First-principles data

We ran transition-state theory on rev-vdW-DF2//r2SCAN+rVV10 (no better than guessing on published processes) on the initial uptake of MoOF4 after the inhibitor bis(dimethylamino)dimethylsilane (100 Pa; a layer with a one-molecule gap in each cell wherever it stays) on bare Mo(110) versus amorphous SiO2 with 4.1 OH per nm² (precursor at 10 Pa) (remark: this method missed its lab check on sticking probabilities; first steps on ideal surfaces, not a film's selectivity; one patch of a glass that a learned potential made; the slab has a lower form; this approach missed its lab check on selectivity; uptake on Mo(110) is rough) and found that its log10 of the Mo(110)/SiO<sub>2</sub> uptake rate ratio at 250 °C is 6.5.